Relaxed structures from a DFT study of Zr(cyclo[C(CH3)CHCCHCH])(MeCp) adsorbed on Al-terminated D023-ZrAl3(110)

They can include metastable forms and reference structures, such as a clean host or a free molecule. Learned potentials proposed many of the starting structures, and made any amorphous part.

A slab (Al110C12H13Zr31), relaxed in rev-vdW-DF2 with the first 80 atoms held:
166
Lattice="16.5987 0 0 -7.5872 14.7631 0 0 0 27.5" pbc="T T F"
Al 8.299 0 6
Al 15.389 0.738 6
Al 5.881 1.476 6
Al 12.971 2.215 6
Al 3.462 2.953 6
Al 10.552 3.691 6
Al 1.044 4.429 6
Al 8.134 5.167 6
Al -1.375 5.905 6
Al 5.715 6.643 6
Al -3.794 7.382 6
Al 3.296 8.12 6
Al 10.386 8.858 6
Al 0.878 9.596 6
Al 7.968 10.334 6
Al -1.541 11.072 6
Al 5.549 11.81 6
Al -3.959 12.549 6
Al 3.131 13.287 6
Al -6.378 14.025 6
Al 3.546 0.37 7.417
Zr 10.692 1.2 7.417
Zr 1.07 1.753 7.417
Al 8.216 2.583 7.417
Al -1.292 3.323 7.417
Zr 5.854 4.153 7.417
Zr 12.831 4.705 7.417
Al 3.379 5.535 7.417
Al 10.47 6.275 7.417
Zr 1.017 7.105 7.417
Zr 7.994 7.658 7.417
Al -1.458 8.488 7.417
Al 5.633 9.228 7.417
Zr -3.82 10.058 7.417
Zr 3.157 10.611 7.417
Al 10.303 11.441 7.417
Al 0.796 12.181 7.417
Zr 7.942 13.011 7.417
Zr -1.68 13.563 7.417
Al 5.466 14.393 7.417
Al 8.299 0 8.834
Al 15.389 0.738 8.834
Al 5.881 1.476 8.834
Al 12.971 2.215 8.834
Al 3.462 2.953 8.834
Al 10.552 3.691 8.834
Al 1.044 4.429 8.834
Al 8.134 5.167 8.834
Al -1.375 5.905 8.834
Al 5.715 6.643 8.834
Al -3.794 7.382 8.834
Al 3.296 8.12 8.834
Al 10.386 8.858 8.834
Al 0.878 9.596 8.834
Al 7.968 10.334 8.834
Al -1.541 11.072 8.834
Al 5.549 11.81 8.834
Al -3.959 12.549 8.834
Al 3.131 13.287 8.834
Al -6.378 14.025 8.834
Zr 3.488 0.276 10.25
Al 10.634 1.106 10.25
Al 1.127 1.846 10.25
Zr 8.273 2.676 10.25
Zr -1.349 3.229 10.25
Al 5.797 4.059 10.25
Al 12.889 4.799 10.25
Zr 3.436 5.629 10.25
Zr 10.413 6.182 10.25
Al 0.96 7.012 10.25
Al 8.051 7.752 10.25
Zr -1.401 8.582 10.25
Zr 5.576 9.134 10.25
Al -3.877 9.964 10.25
Al 3.214 10.704 10.25
Zr 10.36 11.534 10.25
Zr 0.738 12.087 10.25
Al 7.885 12.917 10.25
Al -1.623 13.657 10.25
Zr 5.523 14.487 10.25
Al 3.459 2.951 11.55
Al 5.886 1.471 11.57
Al 1.04 4.431 11.574
Al -1.384 5.904 11.579
Al -3.795 7.382 11.587
Al 10.387 8.859 11.582
Al 7.971 10.334 11.579
Al 5.553 11.812 11.58
Al 3.123 13.293 11.569
Al 15.365 0.749 11.723
Al 12.979 2.204 11.725
Al 10.534 3.692 11.727
Al 8.15 5.148 11.725
Al 5.704 6.649 11.718
Al 3.322 8.103 11.717
Al 0.885 9.592 11.666
Al -1.524 11.073 11.711
Al -6.371 14.021 11.713
Al 0.703 14.759 11.697
Al -3.991 12.57 11.76
Zr 1.06 1.77 13.044
Zr 5.84 4.13 13.041
Zr 1.008 7.083 13.039
Zr 3.181 10.622 13.038
Zr -1.688 13.585 13.034
Zr 10.679 1.177 13.069
Zr 12.83 4.717 13.054
Zr 8.005 7.664 13.052
Zr -3.82 10.064 13.06
Zr 7.939 13.002 13.054
Al 3.486 0.313 13.328
Al 0.741 12.106 13.282
Al 8.225 2.591 13.411
Al -1.347 3.247 13.41
Al 3.429 5.621 13.401
Al 10.418 6.195 13.421
Al -1.403 8.587 13.387
Al 5.597 9.144 13.408
Al 10.378 11.553 13.443
Al 5.518 14.469 13.409
Al 5.856 1.419 14.246
Al 3.434 2.977 14.167
Al 1.036 4.432 14.222
Al -1.384 5.908 14.228
Al -3.789 7.397 14.237
Al 10.399 8.874 14.227
Al 7.983 10.337 14.225
Al 5.561 11.802 14.23
Al 3.148 13.277 14.215
Al 0.945 9.558 14.445
Al 0.727 14.696 14.498
Al 15.376 0.746 14.56
Al 12.976 2.206 14.558
Al 10.517 3.684 14.554
Al 8.13 5.135 14.554
Al 5.715 6.633 14.551
Al 3.322 8.107 14.55
Al -1.568 11.08 14.604
Al -6.362 14.041 14.558
Al -3.927 12.618 14.681
H 5.671 2.52 16.127
H 1.22 12.049 16.209
C -0.928 11.403 16.43
H 3.499 0.928 16.545
Zr -1.404 13.797 16.505
C 5.64 1.6 16.723
H 8.381 2.273 16.798
C 0.311 12.022 16.81
C 4.449 0.895 17.078
H -2.837 11.234 17.612
C -1.809 11.591 17.551
C 6.671 1.287 17.675
C 7.991 1.987 17.786
C 0.207 12.562 18.118
C 4.734 0.134 18.228
H 2.038 13.69 18.23
H 8.746 1.361 18.281
H 7.881 2.911 18.38
C 6.086 0.404 18.61
C -1.111 12.281 18.573
H -3.55 14.241 18.745
C 1.334 13.168 18.895
H 1.898 12.38 19.419
H 6.581 0.027 19.5
H -1.511 12.542 19.551
H 0.987 13.879 19.659

A slab (Al110C12H13Zr31), relaxed in rev-vdW-DF2 with the first 80 atoms held:
166
Lattice="16.5987 0 0 -7.5872 14.7631 0 0 0 27.5" pbc="T T F"
Al 8.299 0 6
Al 15.389 0.738 6
Al 5.881 1.476 6
Al 12.971 2.215 6
Al 3.462 2.953 6
Al 10.552 3.691 6
Al 1.044 4.429 6
Al 8.134 5.167 6
Al -1.375 5.905 6
Al 5.715 6.643 6
Al -3.794 7.382 6
Al 3.296 8.12 6
Al 10.386 8.858 6
Al 0.878 9.596 6
Al 7.968 10.334 6
Al -1.541 11.072 6
Al 5.549 11.81 6
Al -3.959 12.549 6
Al 3.131 13.287 6
Al -6.378 14.025 6
Al 3.546 0.37 7.417
Zr 10.692 1.2 7.417
Zr 1.07 1.753 7.417
Al 8.216 2.583 7.417
Al -1.292 3.323 7.417
Zr 5.854 4.153 7.417
Zr 12.831 4.705 7.417
Al 3.379 5.535 7.417
Al 10.47 6.275 7.417
Zr 1.017 7.105 7.417
Zr 7.994 7.658 7.417
Al -1.458 8.488 7.417
Al 5.633 9.228 7.417
Zr -3.82 10.058 7.417
Zr 3.157 10.611 7.417
Al 10.303 11.441 7.417
Al 0.796 12.181 7.417
Zr 7.942 13.011 7.417
Zr -1.68 13.563 7.417
Al 5.466 14.393 7.417
Al 8.299 0 8.834
Al 15.389 0.738 8.834
Al 5.881 1.476 8.834
Al 12.971 2.215 8.834
Al 3.462 2.953 8.834
Al 10.552 3.691 8.834
Al 1.044 4.429 8.834
Al 8.134 5.167 8.834
Al -1.375 5.905 8.834
Al 5.715 6.643 8.834
Al -3.794 7.382 8.834
Al 3.296 8.12 8.834
Al 10.386 8.858 8.834
Al 0.878 9.596 8.834
Al 7.968 10.334 8.834
Al -1.541 11.072 8.834
Al 5.549 11.81 8.834
Al -3.959 12.549 8.834
Al 3.131 13.287 8.834
Al -6.378 14.025 8.834
Zr 3.488 0.276 10.25
Al 10.634 1.106 10.25
Al 1.127 1.846 10.25
Zr 8.273 2.676 10.25
Zr -1.349 3.229 10.25
Al 5.797 4.059 10.25
Al 12.889 4.799 10.25
Zr 3.436 5.629 10.25
Zr 10.413 6.182 10.25
Al 0.96 7.012 10.25
Al 8.051 7.752 10.25
Zr -1.401 8.582 10.25
Zr 5.576 9.134 10.25
Al -3.877 9.964 10.25
Al 3.214 10.704 10.25
Zr 10.36 11.534 10.25
Zr 0.738 12.087 10.25
Al 7.885 12.917 10.25
Al -1.623 13.657 10.25
Zr 5.523 14.487 10.25
Al 8.298 -0.001 11.581
Al 5.875 1.475 11.582
Al 3.45 2.956 11.569
Al -1.377 5.905 11.587
Al -3.793 7.38 11.572
Al 10.386 8.859 11.582
Al 7.967 10.335 11.586
Al 5.547 11.816 11.59
Al 3.129 13.292 11.586
Al 15.396 0.743 11.683
Al 12.978 2.205 11.729
Al 10.536 3.709 11.719
Al 1.055 4.421 11.664
Al 8.147 5.158 11.723
Al 5.701 6.654 11.715
Al 3.312 8.114 11.721
Al 0.867 9.607 11.723
Al -1.517 11.058 11.715
Al -3.961 12.551 11.708
Al -6.354 14.029 11.716
Zr 5.837 4.141 13.045
Zr 1.018 7.104 13.046
Zr -3.816 10.031 13.04
Zr -1.655 13.569 13.042
Zr 10.677 1.208 13.055
Zr 1.043 1.735 13.149
Al -1.324 3.294 13.079
Zr 12.839 4.724 13.066
Zr 8 7.677 13.053
Zr 3.173 10.631 13.055
Zr 7.961 13.049 13.072
Al 5.474 14.47 13.341
Al 3.495 0.252 13.396
Al 8.247 2.66 13.386
Al 3.406 5.601 13.42
Al 10.414 6.189 13.418
Al -1.403 8.562 13.42
Al 5.592 9.161 13.405
Al 10.36 11.488 13.374
Al 0.76 12.111 13.401
Al 8.303 0.007 14.23
Al 5.881 1.47 14.234
Al 3.483 2.952 14.199
Al -1.367 5.906 14.241
Al 12.802 7.381 14.213
Al 10.389 8.851 14.236
Al 7.969 10.357 14.237
Al 5.566 11.819 14.244
Al 3.132 13.298 14.246
Al 1.024 4.439 14.396
Al 5.707 6.653 14.547
Al 3.311 8.115 14.549
Al -1.518 11.067 14.55
Al -3.937 12.519 14.502
Al 15.244 0.699 14.605
Al 12.945 2.253 14.644
Al 10.506 3.681 14.553
Al 8.128 5.164 14.554
Al 0.874 9.609 14.554
Al -6.355 13.901 14.668
Zr -1.293 3.357 15.92
H 1.81 1.657 16.187
C 1.009 0.95 16.392
C -0.398 1.269 16.404
C 15.568 0.063 16.892
H -1.766 6.407 16.938
C -6.383 14.378 16.888
H 6.905 14.704 17.046
H 12.7 4.757 17.122
C 8.937 13.834 17.196
H -5.429 13.951 17.203
C -1.762 5.392 17.333
H 9.414 11.747 17.431
C 13.707 4.543 17.472
H 7.671 12.118 17.473
C 8.667 12.482 17.768
C -0.64 4.73 17.916
H 0.366 5.138 17.998
C 14.13 3.367 18.148
H 13.496 2.522 18.414
C -1.079 3.485 18.448
H 8.701 12.503 18.87
H 0.787 2.539 18.98
H -0.65 1.527 19.244
C -0.266 2.554 19.293
H -0.298 2.88 20.346

A slab (Al110C12H13Zr31), relaxed in rev-vdW-DF2 with the first 80 atoms held:
166
Lattice="16.5987 0 0 -7.5872 14.7631 0 0 0 27.5" pbc="T T F"
Al 8.299 0 6
Al 15.389 0.738 6
Al 5.881 1.476 6
Al 12.971 2.215 6
Al 3.462 2.953 6
Al 10.552 3.691 6
Al 1.044 4.429 6
Al 8.134 5.167 6
Al -1.375 5.905 6
Al 5.715 6.643 6
Al -3.794 7.382 6
Al 3.296 8.12 6
Al 10.386 8.858 6
Al 0.878 9.596 6
Al 7.968 10.334 6
Al -1.541 11.072 6
Al 5.549 11.81 6
Al -3.959 12.549 6
Al 3.131 13.287 6
Al -6.378 14.025 6
Al 3.546 0.37 7.417
Zr 10.692 1.2 7.417
Zr 1.07 1.753 7.417
Al 8.216 2.583 7.417
Al -1.292 3.323 7.417
Zr 5.854 4.153 7.417
Zr 12.831 4.705 7.417
Al 3.379 5.535 7.417
Al 10.47 6.275 7.417
Zr 1.017 7.105 7.417
Zr 7.994 7.658 7.417
Al -1.458 8.488 7.417
Al 5.633 9.228 7.417
Zr -3.82 10.058 7.417
Zr 3.157 10.611 7.417
Al 10.303 11.441 7.417
Al 0.796 12.181 7.417
Zr 7.942 13.011 7.417
Zr -1.68 13.563 7.417
Al 5.466 14.393 7.417
Al 8.299 0 8.834
Al 15.389 0.738 8.834
Al 5.881 1.476 8.834
Al 12.971 2.215 8.834
Al 3.462 2.953 8.834
Al 10.552 3.691 8.834
Al 1.044 4.429 8.834
Al 8.134 5.167 8.834
Al -1.375 5.905 8.834
Al 5.715 6.643 8.834
Al -3.794 7.382 8.834
Al 3.296 8.12 8.834
Al 10.386 8.858 8.834
Al 0.878 9.596 8.834
Al 7.968 10.334 8.834
Al -1.541 11.072 8.834
Al 5.549 11.81 8.834
Al -3.959 12.549 8.834
Al 3.131 13.287 8.834
Al -6.378 14.025 8.834
Zr 3.488 0.276 10.25
Al 10.634 1.106 10.25
Al 1.127 1.846 10.25
Zr 8.273 2.676 10.25
Zr -1.349 3.229 10.25
Al 5.797 4.059 10.25
Al 12.889 4.799 10.25
Zr 3.436 5.629 10.25
Zr 10.413 6.182 10.25
Al 0.96 7.012 10.25
Al 8.051 7.752 10.25
Zr -1.401 8.582 10.25
Zr 5.576 9.134 10.25
Al -3.877 9.964 10.25
Al 3.214 10.704 10.25
Zr 10.36 11.534 10.25
Zr 0.738 12.087 10.25
Al 7.885 12.917 10.25
Al -1.623 13.657 10.25
Zr 5.523 14.487 10.25
Al 5.551 11.805 11.546
Al 8.295 0.003 11.583
Al 5.881 1.476 11.59
Al 3.468 2.953 11.586
Al 1.046 4.432 11.581
Al -1.372 5.905 11.581
Al 12.803 7.379 11.584
Al 10.384 8.866 11.564
Al 3.129 13.287 11.578
Al 12.982 2.208 11.715
Al 10.538 3.701 11.723
Al 8.152 5.163 11.726
Al 5.708 6.659 11.729
Al 3.32 8.115 11.724
Al 0.862 9.609 11.722
Al 7.96 10.339 11.681
Al -1.533 11.071 11.727
Al -3.995 12.565 11.721
Al -6.381 14.017 11.667
Al 15.362 0.757 11.755
Zr 1.086 1.766 13.039
Zr 7.923 12.989 13.015
Zr 10.684 1.192 13.054
Zr 5.848 4.142 13.053
Zr 12.847 4.704 13.057
Zr 1.018 7.098 13.051
Zr 8.017 7.683 13.075
Zr -3.828 10.051 13.051
Zr 3.169 10.629 13.055
Zr -1.703 13.569 13.08
Al 10.302 11.43 13.181
Al 3.499 0.309 13.323
Al 5.524 14.487 13.35
Al 8.262 2.66 13.408
Al -1.333 3.218 13.434
Al 3.432 5.62 13.41
Al 10.428 6.178 13.407
Al -1.405 8.567 13.408
Al 5.632 9.208 13.424
Al 0.737 12.1 13.416
Al 5.881 1.482 14.247
Al 3.461 2.962 14.243
Al 1.046 4.423 14.227
Al -1.365 5.901 14.228
Al -3.779 7.378 14.229
Al 10.413 8.812 14.213
Al 5.574 11.859 14.174
Al 3.126 13.29 14.22
Al 0.7 14.761 14.229
Al -6.449 14.038 14.415
Al 8.034 10.371 14.488
Al 12.991 2.193 14.56
Al 10.544 3.69 14.561
Al 8.142 5.163 14.555
Al 5.712 6.672 14.557
Al 3.327 8.128 14.555
Al 0.876 9.6 14.554
Al -1.54 11.058 14.573
Al -4.006 12.546 14.615
Al 15.409 0.697 14.689
C -5.611 12.921 16.008
H 10.842 10.672 16.193
Zr 8.426 12.769 16.443
H 5.42 14.169 16.409
H 5.29 11.456 16.499
C -5.952 11.646 16.637
H 1.841 0.227 16.932
C -5.902 13.916 17.036
C 5.972 12.099 17.06
C 6.003 13.514 17.055
H 14.486 1.313 17.716
C 10.264 11.853 17.979
C 6.861 11.63 18.067
C 6.896 13.952 18.079
C -6.349 13.262 18.201
H 7.022 10.591 18.341
C 14.685 0.603 18.533
H 9.656 9.859 18.514
C 7.388 12.777 18.718
H 15.709 0.781 18.892
C 10.06 10.766 18.987
H -6.61 13.758 19.134
H 13.997 0.84 19.362
H 11.027 10.498 19.443
H 8.029 12.768 19.594
H 9.387 11.064 19.802

A slab (Al110C12H13Zr31), relaxed in rev-vdW-DF2 with the first 80 atoms held:
166
Lattice="16.5987 0 0 -7.5872 14.7631 0 0 0 27.5" pbc="T T F"
Al 8.299 0 6
Al 15.389 0.738 6
Al 5.881 1.476 6
Al 12.971 2.215 6
Al 3.462 2.953 6
Al 10.552 3.691 6
Al 1.044 4.429 6
Al 8.134 5.167 6
Al -1.375 5.905 6
Al 5.715 6.643 6
Al -3.794 7.382 6
Al 3.296 8.12 6
Al 10.386 8.858 6
Al 0.878 9.596 6
Al 7.968 10.334 6
Al -1.541 11.072 6
Al 5.549 11.81 6
Al -3.959 12.549 6
Al 3.131 13.287 6
Al -6.378 14.025 6
Al 3.546 0.37 7.417
Zr 10.692 1.2 7.417
Zr 1.07 1.753 7.417
Al 8.216 2.583 7.417
Al -1.292 3.323 7.417
Zr 5.854 4.153 7.417
Zr 12.831 4.705 7.417
Al 3.379 5.535 7.417
Al 10.47 6.275 7.417
Zr 1.017 7.105 7.417
Zr 7.994 7.658 7.417
Al -1.458 8.488 7.417
Al 5.633 9.228 7.417
Zr -3.82 10.058 7.417
Zr 3.157 10.611 7.417
Al 10.303 11.441 7.417
Al 0.796 12.181 7.417
Zr 7.942 13.011 7.417
Zr -1.68 13.563 7.417
Al 5.466 14.393 7.417
Al 8.299 0 8.834
Al 15.389 0.738 8.834
Al 5.881 1.476 8.834
Al 12.971 2.215 8.834
Al 3.462 2.953 8.834
Al 10.552 3.691 8.834
Al 1.044 4.429 8.834
Al 8.134 5.167 8.834
Al -1.375 5.905 8.834
Al 5.715 6.643 8.834
Al -3.794 7.382 8.834
Al 3.296 8.12 8.834
Al 10.386 8.858 8.834
Al 0.878 9.596 8.834
Al 7.968 10.334 8.834
Al -1.541 11.072 8.834
Al 5.549 11.81 8.834
Al -3.959 12.549 8.834
Al 3.131 13.287 8.834
Al -6.378 14.025 8.834
Zr 3.488 0.276 10.25
Al 10.634 1.106 10.25
Al 1.127 1.846 10.25
Zr 8.273 2.676 10.25
Zr -1.349 3.229 10.25
Al 5.797 4.059 10.25
Al 12.889 4.799 10.25
Zr 3.436 5.629 10.25
Zr 10.413 6.182 10.25
Al 0.96 7.012 10.25
Al 8.051 7.752 10.25
Zr -1.401 8.582 10.25
Zr 5.576 9.134 10.25
Al -3.877 9.964 10.25
Al 3.214 10.704 10.25
Zr 10.36 11.534 10.25
Zr 0.738 12.087 10.25
Al 7.885 12.917 10.25
Al -1.623 13.657 10.25
Zr 5.523 14.487 10.25
Al 1.044 4.431 11.545
Al 8.293 0.004 11.562
Al 3.47 2.95 11.591
Al -1.379 5.908 11.575
Al -3.797 7.39 11.579
Al 10.385 8.859 11.587
Al 7.968 10.334 11.583
Al 5.553 11.807 11.579
Al 3.132 13.282 11.579
Al 15.38 0.746 11.718
Al 5.884 1.485 11.691
Al 12.998 2.2 11.717
Al 10.559 3.687 11.665
Al 8.138 5.147 11.721
Al 3.304 8.117 11.71
Al 0.857 9.614 11.721
Al -1.528 11.069 11.723
Al -3.97 12.566 11.728
Al -6.353 14.021 11.726
Al 5.685 6.657 11.751
Zr 10.693 1.172 13.034
Zr 1.08 1.778 13.043
Zr 12.846 4.726 13.039
Zr 0.995 7.11 13.036
Zr 3.166 10.619 13.049
Zr 5.821 4.145 13.053
Zr 7.986 7.652 13.066
Zr -3.831 10.055 13.054
Zr 7.944 13 13.052
Zr -1.663 13.581 13.065
Al 8.258 2.663 13.277
Al 3.394 5.618 13.329
Al 3.55 0.376 13.414
Al -1.349 3.239 13.401
Al 10.401 6.174 13.402
Al -1.419 8.572 13.407
Al 5.573 9.124 13.427
Al 10.354 11.528 13.425
Al 0.753 12.093 13.406
Al 5.525 14.464 13.406
Al 1.004 4.445 14.158
Al -1.381 5.913 14.222
Al 12.796 7.389 14.227
Al 10.376 8.848 14.236
Al 7.963 10.319 14.228
Al 5.556 11.799 14.226
Al 3.148 13.279 14.228
Al 0.739 14.735 14.202
Al 3.487 3.026 14.297
Al 10.619 3.645 14.441
Al 5.969 1.456 14.501
Al 3.292 8.113 14.542
Al 15.398 0.744 14.552
Al 12.993 2.197 14.55
Al 8.095 5.186 14.635
Al 5.665 6.602 14.647
Al 0.866 9.602 14.559
Al -1.529 11.07 14.558
Al -3.965 12.59 14.558
Al -6.345 14.048 14.556
H 8.641 2.236 16.089
H 2.386 2.692 16.154
H 2.594 5.734 16.291
C 8.106 4.399 16.437
Zr 5.809 3.599 16.527
C 3.304 2.932 16.708
C 8.211 2.997 16.739
H 4.118 0.851 17.04
C 4.102 1.898 17.331
C 2.644 5.397 17.338
C 3.426 4.135 17.496
C 7.529 4.997 17.613
H 1.604 5.244 17.677
H 7.309 6.056 17.74
H 3.078 6.21 17.937
C 7.753 2.743 18.056
H 7.415 0.609 18.164
C 4.706 2.472 18.466
C 4.306 3.843 18.552
C 7.335 3.99 18.592
C 7.851 1.425 18.762
H 8.909 1.171 18.935
H 5.342 1.954 19.175
H 4.594 4.549 19.328
H 6.939 4.137 19.596
H 7.357 1.441 19.744
